trigonal La6Al3S14 in P3 was studied in DFT-r2SCAN, where its mean Bader basin volume (La) equals 20.7 Å³, its mean Bader basin volume (Al) equals 4.9 Å³ and its mean Bader basin volume (S) equals 28.7 Å³.
Within DFT-r2SCAN, LaAg6Zn6 in Immm is found to have a reflectance (450 nm) of 64 %, a reflectance (550 nm) of 71 %, a reflectance (633 nm) of 73 % and a reflectance (650 nm) of 74 %.
monoclinic Sr2AlGeAs in P21/m was studied in r2SCAN+rVV10 shifted to the HSE06 gap, where its theoretical onset above band gap equals 0.57 eV, its onset of direct absorption at 10 per μm equals 1.32 eV, its direct absorption at 589 nm equals 34 per μm and its efficiency of an ideal solar cell 0.5 μm thick by direct absorption equals 12.2 %.
KH3F4 in R-3c was studied in DFT-r2SCAN, where its mean Bader charge (K) equals 0.92 e, its mean Bader charge (H) equals 0.75 e and its mean Bader charge (F) equals -0.79 e.
rhombohedral Gd3Ag2Al7 in R-3m was studied in DFT-r2SCAN, where its mean Bader charge (Gd) equals 1.29 e, its mean Bader charge (Ag) equals -1.49 e and its mean Bader charge (Al) equals -0.13 e.
Within DFT-r2SCAN, monoclinic Zr2Ti4N3S3 in C2/c is found to have an electrons per atom (filled shells, S 3p) of 4.6 and a band centre from the Fermi level (filled shells, S 3p) of -5.36 eV.
tetragonal LaNiRhSnAs in P4/nmm was studied in DFT-r2SCAN, where its bulk modulus equals 115 GPa.
K4PdO4 in I4/m was studied in DFT-r2SCAN, where its states at the Fermi level equals 0.52 per eV per atom.